Simulation summary

Task: estimate the DFT (PBE) result for Mo₅Si₂P in I4/mcm.
Answer: net magnetization 0.00 μB/atom

Task: estimate the r2SCAN+U result for V₃MgO₄ in R3m.
Answer: E(lowest non-FM order) − E(FM) -426 meV per magnetic atom

Task: estimate the r2SCAN meta-GGA result for Sc2Ni3Si5 in Ibam.
Answer: net magnetization 0.00 μB/atom

Q: What does r2SCAN+rVV10 give for CoCs₄S₂I₂ in Immm?
A: The calculated direct gap Eg^dir is 1.33 eV.

Q: What does r2SCAN+rVV10 give for GaCs₂IO₆ in P3̄m1?
A: The mean atomic volume is 18.3 Å3/atom.

Task: estimate the HSE06 hybrid DFT result for NaCuC₂N₂ in P3m1.
Answer: calculated E_gap 3.17 eV

Task: estimate the r2SCAN meta-GGA result for Be₆Ni₂₁Hf₂ in Fm3̄m (remark: the magnetic order is undecided).
Answer: net magnetization 0.10 μB/atom

Task: estimate the PBE+U result for Fe2OBr4 in C2/m.
Answer: formation energy from the elements -0.76 eV atom⁻¹

Task: estimate the r2SCAN meta-GGA result for FeRe₃Zr₂ in P6₃/mmc.
Answer: calculated E_gap 0.00 eV

Q: What does DFT (PBE) give for InAuDy in P6̄2m?
A: The formation energy from the elements is -0.76 eV atom⁻¹.

Q: What does r2SCAN meta-GGA give for Rb₂C₂O₅ in P2₁?
A: The formation energy from the elements is -1.75 eV atom⁻¹.

Task: estimate the r2SCAN+rVV10 result for Bi₃Ir₂RhHf₃ in P3m1.
Answer: mean atomic volume 21.7 Å3/atom

Task: estimate the r2SCAN+U result for GaFeMnO₄ in Cm.
Answer: theoretical density 5.31 g/cc and energy relative to the most stable decomposition products 54 meV/atom

Experimentally, Ni2Si (orthorhombic, Pnma) has a density of 7.23 g/cm³.
Task: estimate the r2SCAN meta-GGA result for dinickel silicide in Cmc2₁.
Answer: theoretical density 7.52 g/cc, energy relative to the most stable decomposition products 36 meV/atom, atomisation energy per atom 5.15 eV atom⁻¹ and N(EF) 0.48 per eV per atom

Task: estimate the PBEsol against the same mixture result for AlBN₂ in P2₁/c (compare: mixture).
Answer: ΔE vs. competing-phase mixture (PBEsol) 155 meV/atom

Task: estimate the r2SCAN meta-GGA result for Ca(O2)2 in I4/mcm.
Answer: formation energy from the elements -1.20 eV atom⁻¹

Experiment gives AgI (β, P63mc) a bulk modulus of 24 GPa.
Task: estimate the r2SCAN+rVV10 result for silver iodide in P6₃cm.
Answer: compression modulus 20 GPa

Q: What does r2SCAN meta-GGA give for PtZrGe in Pnma?
A: The modulus of elasticity in shear is 88 GPa and the tensile modulus is 228 GPa.

Q: What does r2SCAN meta-GGA give for KCd(NO2)3 in R3?
A: The theoretical density is 3.20 g/cc, the energy relative to the most stable decomposition products is 112 meV/atom and the atomisation energy per atom is 3.73 eV atom⁻¹.

Task: estimate the optB86b-vdW result for Si₂H₃F₅ in R3m.
Answer: mean atomic volume 15.3 Å3/atom

Task: estimate the r2SCAN meta-GGA result for Re₃TiB₂ in Fmm2.
Answer: formation energy from the elements -0.47 eV atom⁻¹

Task: estimate the r2SCAN+rVV10 result for FeVF8 in P21.
Answer: net magnetization 0.00 μB/atom

Task: estimate the QSGW with the vertex result for hexagonal LiBH4 in P63mc.
Answer: vertex-corrected QSGW band gap 10.44 eV and Eg^dir (QSGW + vertex) 10.83 eV

Q: What does r2SCAN meta-GGA give for CoNi₂TeO₆ in R3?
A: The formation energy from the elements is -1.16 eV atom⁻¹.

Task: estimate the r2SCAN+rVV10 result for CdLiI₃ in R3m.
Answer: net magnetization 0.00 μB/atom

Task: estimate the r2SCAN meta-GGA result for IrLa₂As₂ in P6₃/mmc.
Answer: modulus of elasticity in shear 34 GPa and tensile modulus 91 GPa

Task: estimate the DFT (PBE) result for EuPt3In2 in P6/mmm.
Answer: mean atomic volume 21.1 Å3/atom

Task: estimate the HSEsol result for Rb2AgIrBr6 in I4/m.
Answer: net magnetization 0.00 μB/atom

Q: What does r2SCAN+rVV10 give for GaCd₃Sb₃ in Pna2₁?
A: The mean atomic volume is 29.2 Å3/atom.

Task: estimate the DFT (PBE) result for Pb₂Pt in I4/mcm.
Answer: theoretical density 13.73 g/cc, atomisation energy per atom 3.95 eV atom⁻¹ and N(EF) 0.54 per eV per atom

Q: What does r2SCAN+rVV10 give for Mn2GeTe3 in R-3m?
A: The theoretical density is 6.29 g/cc, the energy relative to the most stable decomposition products is 46 meV/atom and the atomisation energy per atom is 3.44 eV atom⁻¹.

Q: What does r2SCAN+rVV10 give for CaLiC₂N in P6₃mc?
A: The formation energy from the elements is -0.55 eV atom⁻¹.